First-principles data

| compound | symmetry | system | method | remark | aluminum-27 nuclear quadrupole coupling eQV_zz/h [MHz] | η | integrated spin magnetization in the atom's Voronoi volume [electrons] | atomic s spin population ρs (PAW sphere) [electrons] | PAW-sphere p spin population of the atom [electrons] | d-orbital spin population in the atom's PAW sphere [electrons] |
|---|---|---|---|---|---|---|---|---|---|---|
| alpha-Al2O3 | R-3c | C on O's site, charge +1, spin 1/2, about C1 symmetry, nucleus: Al with 5 O at 1.85 to 2.00 Å and 1 C at 2.06 Å, 2.06 Å from the atom with the most spin | HSE06 | this charge is never the stable one | -4.12 | 0.73 | 0.035 | 0.006 | 0.013 | 0.008 |